[PBEsol] MoRe2O9 (P4/mmm), -2% biaxial strain in the (100) plane (remark: doubtful): D(E) averaged from about 0.4 eV below to about 0.4 eV above EF = 0.157 states/eV per atom, total energy per atom referenced to zero strain = 24.89 meV atom⁻¹